compound & space group & system & theory & remark & substitutional energy [eV] \\
\hline
La$_{2}$Ni$_{2}$GeSi & P4mm, tetragonal & In$_{Si}$ defect, 1 in 4 & PBEsol & - & 1.03 \\
In$_{6}$NP$_{5}$ & P3m1, trigonal & Si$_{N}$ defect, 1 in 4 & r²SCAN+D3(BJ) & - & 0.07 \\
CuGaW$_{2}$O$_{8}$ & C2/c, monoclinic & N$_{O}$ defect (next to 1 Cu and 2 W), 1 in 32 & HSE06 & doubtful: it includes the strain energy of another functional's geometry & 3.52 \\
Sn2S3 & - & Sb substituting for S (2-fold site) in a sheet, 1 in 18 & r²SCAN+D3(BJ) & - & 1.81 \\
2H-YCuO$_{2}$ & P6$_{3}$/mmc, hexagonal & Br$_{O}$ defect, 1 in 16 & r²SCAN+rVV10 & doubtful: it includes the strain energy of another functional's geometry & 3.91 \\
ScZrRh$_{2}$ & P4/mmm, tetragonal & Hf$_{Sc}$ defect, 1 in 8 & PET-OMAD-S (machine-learned potential) & - & 0.32 \\
SrRh$_{6}$GeAs$_{3}$ & P$\bar{6}$m2, hexagonal & Sb$_{As}$ defect, 1 in 9 & r2SCAN & - & 0.47 \\
Ga$_{5}$AlP$_{2}$As$_{4}$ & Pmm2, orthorhombic & Si$_{Ga}$ defect (site 4 of 5), 1 in 10 & r2SCAN & - & 1.68 \\
Sb$_{2}$AsS$_{2}$ & C2/m, monoclinic & Ca$_{Sb}$ defect (3-fold site), 1 in 12 & PET-OMAD-S+D3(BJ) (machine-learned potential) & - & -2.63 \\
epsilon-tricobalt nitride & - & Se$_{N}$ defect, 1 in 6 & HSE06 & doubtful: the cell isn't fully relaxed & -0.20 \\
TiCoAl & P63/mmc & Zn substituting for Al (site 1 of 2), 1 in 12 & PBEsol & - & 0.45 \\
Sr$_{2}$CaPt$_{7}$Si$_{2}$ & C2/m, monoclinic & Ba$_{Sr}$ defect, 1 in 6 & LDA & doubtful: it includes the strain energy of another functional's geometry & 0.37 \\